α-quartz GeO2, complex formed by interstitial H and F substituting for O (H_i–F_O), charge 0, atom: F with 1 Ge at 1.75 Å, part of the defect by r²SCAN ΔSCF (remark: such values missed their lab check, which had only other elements) → ΔEB(F 1s) relative to F_O (q = +1) -2.83 eV, initial-state F 1s binding-energy shift with respect to the F_O defect with charge +1 -2.90 eV, core-hole screening contribution to the F 1s binding-energy shift with respect to substitutional F_O with charge +1 0.07 eV
wurtzite BeO in P63mc, F on O's site next to F on O's site, charge 0, atom: F with 3 Be at 1.55 to 1.97 Å, part of the defect by r²SCAN ΔSCF (remark: such values missed their lab check, which had only other elements) → ΔEB(F 1s) relative to F_O (q = +1) -1.68 eV, initial-state F 1s binding-energy shift with respect to the F_O defect with charge +1 -2.05 eV, core-hole screening contribution to the F 1s binding-energy shift with respect to substitutional F_O with charge +1 0.37 eV
pristine bixbyite-type Y2O3(111), F atom (in F5Mo; bonded to Mo, and to Y of the surface) of reacted MoF6 (split into F5Mo (on O and Y) and F (on Y)), at a coverage of 0.52/nm² by r²SCAN ΔSCF on r²SCAN+rVV10 geometries (remark: not checked against measurements; other products may be lower; less sure, as electrons probably drifted into a level that the hole pulls down) → F 1s BE shift (reference: F attached to Mo in MoF6 vapor) -2.80 eV, final-state component ΔE_final of the F 1s shift from F bonded to Mo in MoF6 gas -1.10 eV
clean amorphous Al2O3 surface, F atom (bonded to W, and to Al of the surface; one of 2 alike) of intact adsorbed WF6, at a coverage of 0.90/nm² by PBEsol ΔSCF on r²SCAN+rVV10 geometries (remark: not checked against measurements; one small patch, and a learned potential made the glass; partly dissociated, with a bond stretched by over 18%; at best metastable, as a reacted form is lower) → F 1s BE shift (reference: F attached to W in WF6 vapor) -1.11 eV
clean wurtzite ZnO(10-10), F atom (bonded to 2 Zn of the surface) of the adsorbed product of the step WF5* → WF4* + F* (earlier: WF6 dissociates at its bond to F), at a coverage of 0.75/nm² by r²SCAN ΔSCF on r²SCAN+rVV10 geometries (remark: not checked against measurements; the product may have lower forms) → F 1s BE shift (reference: F attached to W in WF6 vapor) -4.48 eV, F 1s BE shift, initial-state part (reference: F bonded to W in gas-phase WF6) -3.19 eV, final-state component ΔE_final of the F 1s shift from F bonded to W in WF6 gas -1.29 eV
bare GaN (10-10) substrate, F atom (in F5W; bonded to W, and to Ga of the surface) of the adsorbed product of the step WF6 → WF5* + F*, at a coverage of 1.01/nm² by HSE06 ΔSCF on r²SCAN+rVV10 geometries (remark: not checked against measurements; the product may have lower forms) → F 1s BE shift (reference: F attached to W in WF6 vapor) -2.63 eV
(111) facet of In2O3 in the bixbyite structure, hydroxylated to 3.4 bridging OH per nm², F atom (bonded to In of the surface; accepting 2 H bonds from O) of reacted HF (split into F (on In) and H (on O)), at a coverage of 0.56/nm² by HSE06 ΔSCF on r²SCAN+rVV10 geometries (remark: not checked against measurements; other products may be lower) → F 1s BE shift (reference: F attached to H in HF vapor) -6.60 eV
a-SiO2 functionalized with OH at 4.1 groups/nm², F atom (bonded to Ta; F-Ta 1.87 Å; one of 4 alike) of intact adsorbed TaF5, at a coverage of 0.69/nm² by HSE06 ΔSCF on r²SCAN+rVV10 geometries (remark: not checked against measurements; one small patch, and a learned potential made the glass; the surface is metastable, as it has a lower form) → F 1s chemical shift referenced to gas-phase TaF5, mean of 5 F bonded to Ta -1.63 eV
Ir(111) (clean surface), F atom (bonded to Ta; 3.1 Å above the adsorbate-free surface's top heavy atom; one of 2 alike) of intact adsorbed TaF5, at a coverage of 0.98/nm² by PBEsol ΔSCF on r²SCAN+rVV10 geometries (remark: not checked against measurements) → ΔEB(F 1s) + Φ(adsorbate-free surface), relative to the average over 5 F bonded to Ta in gaseous TaF5 -3.00 eV
CH3-terminated Si(111) (one CH3 per surface Si atom), F atom (in CF2; bonded to C; one of 2 alike) of reacted CF2 (turned into C2H3F2 (with CH3 from the slab, on Si)), at a coverage of 0.87/nm² by PBEsol ΔSCF on r²SCAN+rVV10 geometries (remark: not checked against measurements; other products may be lower) → F 1s BE shift (reference: F attached to C in CF2 vapor) -5.01 eV
bare (-111) surface of monoclinic ZrO2, F atom (in F4W; bonded to W, and to Zr of the surface; F-W 1.99 Å, F-surface Zr 2.26 Å) of the adsorbed product of the step WF5* → WF4* + F* (earlier: WF6 dissociates at its bond to F), at a coverage of 0.75/nm² by HSE06 ΔSCF on r²SCAN+rVV10 geometries (remark: not checked against measurements; the product may have lower forms) → F 1s BE shift (reference: F attached to W in WF6 vapor) -2.71 eV